{"formula": "elemental silicon-I", "case": "defect pair of substitutional aluminum and substitutional zinc, net magnetization 1 μB (q = 0), 0 μB (q = -1)", "xc": "DD-r2SCAN", "remark": "depends on the cell's size; such values missed their lab check", "lattice relaxation energy in charge state 0, starting from the relaxed structure of charge state -1 [eV]": 0.02, "HR factor, q = 0, starting at the q = -1 geometry": 1.2, "effective phonon energy ħΩ in charge state 0, along the 0/-1 configuration coordinate [meV]": 21, "lattice relaxation energy in charge state -1, starting from the relaxed structure of charge state 0 [eV]": 0.04, "HR factor, q = -1, starting at the q = 0 geometry": 1.6, "effective phonon energy ħΩ in charge state -1, along the 0/-1 configuration coordinate [meV]": 27}
{"formula": "reaction Pt(CH3)3(Cp)* → Pt(CH3)3* + (Cp)* on Si-terminated PtSi(011) (axes b < a < c) precovered with 5.7 I per nm²", "case": "slab area 1.58 × 10⁻¹⁴ cm² per cell", "xc": "harmonic transition-state theory on RPBE//rev-vdW-DF2", "remark": "the surface itself rearranges; the layer rearranges into a higher form than its reference, and a lower one may exist; may be too fast, as any rise to the separated fragments isn't counted", "log10 of the reactive sticking coefficient at 300 °C, neglecting site blocking by the layer": -28.8}
{"formula": "α-tin(II) oxide", "sg": "P4/nmm", "case": "defect pair of a substitutional potassium impurity at the tin site and a substitutional yttrium impurity at the tin site, charge 0, atom: Y with 4 O at 2.15 to 2.25 Å, part of the defect", "xc": "PBEsol ΔSCF on r2SCAN geometries", "remark": "such values missed their lab check, which had only other elements; less sure, as charge may have moved towards the hole", "Y 3d core-level binding energy shift relative to substitutional Y on the Sn site in charge state +1 [eV]": -0.39}
{"formula": "(100) face of Si0.5Ge0.5 with a dimer reconstruction of 2×1 periodicity and one chemisorbed chlorine per dimer atom", "case": "one impact of a neutral 15 eV Ar atom, incident along the surface normal, aim point 0.1 Å from the topmost Si, trajectory 0.64 Å from Cl (1.9 Å above the top) and 0.10 Å from a top Si, T = 0 K", "xc": "r2SCAN molecular dynamics", "remark": "one trajectory, not a mean", "kinetic energy of the atoms remaining in or on the target in the last MD frame (503 fs) [eV]": 3.68, "potential energy change at the end of the simulation (503 fs) [eV]": 6.92, "final energy loss to the surrounding solid through damping after 503 fs [eV]": 3.85}
{"formula": "Ga-Zn-O in the amorphous phase (Ga:Zn at. ratio 5:1)", "case": "O atom (bonded to 2 Ga and 1 Zn; 3.67 Å from the defect) at interstitial H (charge -1; as H on metal; nearest metals Ga at 1.6 Å, Ga at 2.3 Å, Ga at 2.8 Å, Ga at 2.9 Å and Zn at 3.0 Å)", "xc": "r²SCAN", "remark": "not checked against measurements; a learned potential made the glass; usually not the lowest form at this charge; without the cell's charged background, about 0.2 eV higher per unit of positive charge; with the core hole its sign may differ", "initial-state ΔBE(O 1s) vs. the O mean in the defect-free film [eV]": -0.04, "change in the atom's initial-state O 1s binding energy on introducing the defect [eV]": -0.02}
{"formula": "WCl5(ads) → WCl4(ads) + Cl(ads) on Si-terminated tetragonal WSi2(112), CH3-precovered at 4.8 nm⁻²", "case": "slab area 1.24 × 10⁻¹⁴ cm² per cell", "xc": "harmonic transition-state theory on optB88-vdW//rev-vdW-DF2", "remark": "the same calculation in rev-vdW-DF2 missed its lab check on clean surfaces' barriers; the surface itself rearranges; the layer rearranges into a higher form than its reference, and a lower one may exist; getting through the layer probably has a higher barrier; may be too fast, as any rise to the separated fragments isn't counted", "log10 of the reactive sticking coefficient at 300 °C, neglecting site blocking by the layer": -5.0}
{"formula": "gaseous TiCpH", "case": "name: (cyclopentadienyl)hydridotitanium", "xc": "G0W0@ωB97X-D3(BJ)//ωB97X-D3(BJ)", "remark": "not checked against measurements", "electron binding energy of occupied level 1, numbered downward from the highest with degenerate levels taken together [eV]": 6.8, "electron binding energy of occupied level 2, numbered downward from the highest with degenerate levels taken together [eV]": 7.7, "electron binding energy of occupied level 3, numbered downward from the highest with degenerate levels taken together [eV]": 9.2, "electron binding energy of occupied level 4, numbered downward from the highest with degenerate levels taken together [eV]": 9.3, "electron binding energy of occupied level 5, numbered downward from the highest with degenerate levels taken together [eV]": 9.4, "electron binding energy of occupied level 6, numbered downward from the highest with degenerate levels taken together [eV]": 13.5}
{"formula": "rhodium monosilicide", "sg": "Pnma", "case": "argon interstitial migration, host Si pushed off its site and replaced by Ar in the relaxed initial state", "xc": "r2SCAN+rVV10 on rescaled r2SCAN geometries", "remark": "not checked against measurements; the small cell strains the interstitial, raising its energy; the small cell strains the saddle, raising its energy; a lower path may have been missed", "classical migration barrier in the [010] direction (no zero-point correction) [eV]": 1.56, "activation energy for migration parallel to [010] including r2SCAN zero-point energy [eV]": 1.55}